Simulation summary

Crystal; Space group; Functional; Result
ordered In0.25Ga0.75Sb; P-43m, no. 215; r²SCAN+rVV10; "density 5.62 g/cc; energy above the lowest-energy combination of other phases 14 meV/atom; cohesive energy 3.06 eV/atom"
OSc3Si; Pm-3m, no. 221; DFT-PBEsol; "density 3.83 g/cc; energy above the lowest-energy combination of other phases 87 meV/atom; DOS at EF 0.94 per eV per atom"
Ni2AlGe2; P3m1; r²SCAN+rVV10; "density 7.05 g/cc; energy above the lowest-energy combination of other phases 119 meV/atom; cohesive energy 4.60 eV/atom; DOS at EF 0.40 per eV per atom"
B4BaHfLa2O12; P-1, no. 2; DFT-r2SCAN; "density 5.25 g/cc; energy above the lowest-energy combination of other phases 56 meV/atom; cohesive energy 6.97 eV/atom"
MoO6Ta2; P4_2/mnm, no. 136; DFT-r2SCAN; "density 8.69 g/cc; energy above the lowest-energy combination of other phases 87 meV/atom; cohesive energy 6.96 eV/atom"
Cu3PdZn4; I4/mmm, no. 139; DFT-r2SCAN; "density 9.00 g/cc; energy above the lowest-energy combination of other phases 11 meV/atom; cohesive energy 2.93 eV/atom; DOS at EF 0.24 per eV per atom"
BeCd2HgTe4; I-42m, no. 121; r²SCAN+rVV10; "density 6.32 g/cc; energy above the lowest-energy combination of other phases 16 meV/atom; cohesive energy 2.56 eV/atom"
KNaAl2Sb8; P21/m; r²SCAN+rVV10; "density 4.77 g/cc; energy above the lowest-energy combination of other phases 9 meV/atom; cohesive energy 2.92 eV/atom"
ordered Sb2Te0.5Se2.5; P2_1/m, no. 11; r²SCAN+rVV10; "density 5.87 g/cc; energy above the lowest-energy combination of other phases 13 meV/atom; cohesive energy 2.97 eV/atom"
In2PTe; P-3m1, no. 164; r²SCAN+rVV10; "density 5.26 g/cc; energy above the lowest-energy combination of other phases 40 meV/atom; cohesive energy 3.19 eV/atom"
La2FeMoO6; P21/c; r²SCAN+U; "density 6.79 g/cc; energy above the lowest-energy combination of other phases 8 meV/atom"
Al2Cu3Sc; P-3m1, no. 164; DFT-r2SCAN; "density 5.56 g/cc; energy above the lowest-energy combination of other phases 80 meV/atom; cohesive energy 4.14 eV/atom; DOS at EF 0.38 per eV per atom"